Simulation summary

crystal  space group  case  theory  remark  result
Pt2Pd8Bi  C2/m  -  DFT (PBEsol)  -  min. optical phonon freq. at Γ (imag. as negative) 81.94 cm^-1
(1 0 0) MgC2 surface  P42/mnm, no. 136  15.7 Å slab  hybrid DFT (HSE06)  -  electron affinity 3.89 eV
ZrTiCoPd  P4mm, no. 99  -  DFT (r2SCAN)  -  E_form -0.42 eV per atom
TaPtS2Se2  P3m1  -  vdW-DF3-opt2  -  near-Fermi-level density of states (DOS, window half-width ≈ 0.4 eV) 0.314 states/eV per atom
(1 0 0) La2Pd2Sn surface  P4/mbm, no. 127  15.6 Å slab  DFT (PBEsol)  -  work function φ 2.76 eV
Ba2Ca7Se3Te6  Cm, no. 8  -  PET-MAD-S 1.6 (machine-learned potential)  -  bulk modulus B 41 GPa
PdCuZnAl  P4mm, no. 99  v_Zn^{0}, calculated in a cell of 32 atoms  DFT (r2SCAN)  -  mean outward relaxation of the nearest neighbours around the defect -0.036 Å; largest atomic shift in the host crystal 0.119 Å
(1 0 0) SrAgZnSi2 surface  I-4m2, no. 119  6.4 Å slab  hybrid DFT (HSE06)  -  work function φ 3.78 eV
Hf2Ta2Se7Te  Pm  neutral Ta interstitial, 24-atom cell, from the pure elements  r2SCAN+rVV10  doubtful: it includes the strain energy of another functional's geometry  formation enthalpy 0.16 eV
(1 1 0) PtAuAgZn surface  P4mm, no. 99  8.1 Å slab  DFT (PBEsol)  -  theoretical electronic band gap 0.00 eV
chalcopyrite CdGeAs2  -  Li_Ge, doped with 25% lithium  r2SCAN+SOC  -  theoretical E_LUMO − E_HOMO 0.000 eV
PbSn3Te4  Cmmm, no. 65  -  DFT (r2SCAN)  -  G_Hill 29.50 GPa; polycrystalline Young's modulus (Hill) 72.19 GPa; Poisson's ratio (Voigt–Reuss–Hill average) 0.223; vL (polycrystal) 3.502 km/s; aggregate shear-wave velocity VS 2.090 km/s; Debye temperature from elastic wave velocities 214.7 K
KSrBrI2  Cmcm, no. 63  v_I^{0}, calculated in a cell of 30 atoms  DFT (PBEsol)  -  total spin moment ms of the cell 1 μ_B; maximum spin magnetic moment on a single atom 0.060 μ_B
Cs2Cd2AsBi  P4mm, no. 99  Al_Cd, 1 out of 8  vdW-DF2  -  near-Fermi-level density of states (DOS, window half-width ≈ 0.4 eV) 0.135 states/eV per atom
Pd5Au  C2/m  (010) surface, 16.6 Å film  hybrid DFT (HSE06)  -  theoretical electronic band gap 0.00 eV
ScCu6Si2  P4/mmm, no. 123  Lu_Sc, 1 out of 4  DFT (PBEsol)  -  substitutional energy -0.13 eV
Ni2VPO7  Cm  Pd substituting for Ni, 1 in 6  r2SCAN+rVV10  doubtful: it includes the strain energy of another functional's geometry  substitutional energy 2.36 eV
Zr3CN  R3m  Hf substituting for Zr (next to 3 N), 1 in 21  hybrid DFT (HSE06)  doubtful: it includes the strain energy of another functional's geometry  substitutional energy 0.01 eV
K5RbBr6  Cm, no. 8  -  DFT-LDA  -  ΔE_mix vs. R3m RbBr and R3m KBr 0.833 meV/atom
TiV3C2P2  P3m1  (11-20) surface, 6.1 Å film  DFT (r2SCAN)  -  mean NN distance 2.076 Å; film thickness measured between the outermost atomic centers 5.380 Å; separation of the closest pair of atoms 1.956 Å
YScN2  P2/m  neutral Y-on-Sc antisite (site 2 of 2), 24-atom cell  DFT (r2SCAN)  -  mean outward relaxation of the nearest neighbours around the defect 0.059 Å; largest atomic shift in the host crystal 0.065 Å
Hf2ZrRhAu2Al3  Amm2  -  r2SCAN+D3(BJ)-ATM  -  near-Fermi-level density of states (DOS, window half-width ≈ 0.4 eV) 0.472 states/eV per atom
Zr5Se4  I4/m, no. 87  -  PET-MAD-S 1.6 (machine-learned potential)  -  min. optical phonon freq. at Γ (imag. as negative) 85.47 cm^-1
Sr3AuSn3  P-1, no. 2  v_Sn^{0} (next to 2 Sn), calculated in a cell of 28 atoms  SOGGA  -  near-Fermi-level density of states (DOS, window half-width ≈ 0.4 eV) 0.421 states/eV per atom